Computed values

PuIr₃B₂ (space group P6/mmm); DFT (PBEsol); volume: 13.2 Å³/atom
AgAlGeO₄ (space group I-4), ε_biax = +2.4% in the (001) plane; r2SCAN meta-GGA; a: 5.209 Å; unit-cell parameter c: 22.45 Å; density ρ: 4.439 g cm⁻³; average nearest-neighbor distance: 1.828 Å; shortest Al–X distance (X in the first shell): 1.742 Å; longest Al–neighbour distance in the first coordination sphere: 1.790 Å
Hf₂CoIn (space group P4/mmm), magnetic moments reversed on every other (100) plane; HISS; magnetic moment: 0.00 Bohr magnetons per atom
Rb₃ScF₆ (space group Fm-3m); WC; calculated E_gap: 6.34 eV